formula	space group	case	method	remark	result
Mo<sub>2</sub>C	Pbcn, orthorhombic	Ge<sub>C</sub>, chemical potentials bounded by the elemental phases or spontaneous vacancy formation, competing compounds not considered	optB86b-vdW on r2SCAN geometries	not checked against measurements	Ge impurity formation energy in the Mo-rich limit, referenced to bulk Ge 3.72 eV; Ge impurity formation energy in the C-rich limit, referenced to bulk Ge 4.28 eV
substitutional Cl on the O site in amorphous Ga-Zn-O (Ga:Zn = 1:2)	-	average over sites, Fermi energy at the conduction band bottom, with respect to ½Cl<sub>2</sub> and ½O<sub>2</sub>	DD-PBE0	a learned potential made the glass; not checked against measurements; some of its traps are shallow in r2SCAN, and may ionise in a larger cell	E<sub>f</sub> (q = -1) 2.21 eV
corundum (Al<sub>2</sub>O<sub>3</sub>)	-	Cu<sub>Al</sub>, μ<sub>tot</sub>(q = -1) = 1 μB, μ<sub>tot</sub>(q = -2) = 0 μB	HSE06	-	mass-weighted displacement ΔQ between charge states -1 and -2 3.78 amu^½ Å; largest atomic displacement between the -1 and -2 charge states 0.43 Å
β-Si<sub>3</sub>N<sub>4</sub>(0001) surface with 6.0 NH<sub>2</sub> groups and 6.0 NH groups per nm²	-	etch step (*N)2SiF2 + HF(g) + iPrOH(g) → (*N)SiF3 + *NH + CH3(CH(CH3)(OH))(g) (HF breaking the Si-N back bond, with iPrOH as the proton's relay; once the site has reacted with 1 HF; the site also has a dative bond to *NH2), simulation cell of 1.50 nm²	HSE06-D3(BJ)//r2SCAN+rVV10	the product has a lower form	calculated E<sub>LUMO</sub> − E<sub>HOMO</sub> of the reacted thin slab (surface states counted, any gas product removed) 4.40 eV; highest occupied orbital energy ε<sub>HOMO</sub> of the slab relative to E<sub>vac</sub> (post-step, any volatile product removed) -5.15 eV; slab LUMO energy vs. vacuum after reaction, with any gas-phase product removed -0.75 eV
SiC	P63mc	Si on C's site at the C core of the basal 30° Shockley partial, 4H polytype, Burgers vector 1/3⟨1-100⟩, line along ⟨11-20⟩, glide plane (0001), core structure: glide set, with its core atoms paired along the line, one defect per 12.3 Å of line	dielectric-dependent r2SCAN hybrid on r2SCAN geometries	the same calculation in r2SCAN missed its lab check in Si	binding energy to the dislocation in charge state 0 (positive = attractive) 2.32 eV
splitting of the B–O bond of BF<sub>2</sub>-OSi(OH)<sub>3</sub> (a molecular model of borosilicate glass) on reaction with HF in water	-	microsolvated by 3 extra waters, 1 mol/L etchant, associative route	ωB97M-V/C-PCM//B3LYP-D4	this method missed its lab check	G(product complex) − G(separated reactants) at 25 °C -36.7 kJ mol⁻¹
zircon-type HfSiO<sub>4</sub>	-	Al<sub>Si</sub>–Al<sub>Si</sub> complex, charge -1, spin 1/2, about Cs symmetry, nucleus: Al with 4 O at 1.70 to 1.81 Å, part of the defect, 1.81 Å from the atom with the most spin	r2SCAN on HSE06 geometries	this charge is never the stable one; the sign means little, as η is near 1	e²qQ/h of ²⁷Al 11.7 MHz
clean Ir(111)	-	band of the umbrella of CH3 bonded to N (mixed with the antisymmetric deformation of CH3 bonded to N; 3 modes per cell) at the reacting site before the step NMe2* + H* → HNMe2 (earlier: HNMe2 dissociates at a bond to H), in-plane cell area of 1.0 nm²	r2SCAN+rVV10	not checked against measurements	integrated IR absorption intensity per cell, polarised along the surface normal 1.6 km/mol